Computed values

Calculations on Ag1 Au4(10-11) surface (R-3m) (5.0 Å film) with PBE yield a surface formation energy of 0.81 J/m^2.

With PBEsol, we obtain for Mo1 W2(001) surface (I4/mmm) (14.2 Å film) a nearest-neighbor distance averaged over all atoms of 2.676 angstrom, a slab thickness between the outermost nuclei of 12.26 angstrom and a minimum interatomic distance of 2.618 angstrom.

With PET-OMat-S (machine-learned potential), we obtain for Si6GeC5 (Cm) an atomic volume of 12.3 Å³/atom.

With r2SCAN, we obtain for a film with its surfaces parallel to the (110) planes of scandium monosulphide (ScS) (about 9 Å thick, with Pb for the outermost Sc) a DOS near EF (about ±0.2 eV) of 0.372 states/eV per atom.

With MACE-MPA-0 (machine-learned potential), we obtain for neutral Vac_Cd in Cd1 Ge1 Li2 O4 (C2221) (32-atom cell, from the pure elements) a ΔEf of 4.57 eV.

With PBE, we obtain for In substituting for Re in HgReO3 (Pm-3m) (1 in 8) a DOS near EF (about ±0.4 eV) of 0.539 states/eV per atom.

With PBE+D3, we obtain for the (11-20) surface plane of akimotoite (magnesium metasilicate) (4.7 Å film) a calculated band-gap energy of 3.86 eV. Experimentally, bulk MgSiO3 (enstatite, Pbca) has a band gap of 8.8 eV (300 K, normal-incidence specular reflectance).

Calculations on CuPt-ordered In2AsSb with PBEsol yield an a-axis lattice constant of 4.460 angstrom, a unit cell dimension c of 21.88 angstrom, a crystallographic density Dx of 5.633 g/cm^3, a nearest-neighbor distance averaged over all atoms of 2.686 angstrom and a minimum interatomic distance of 2.637 angstrom.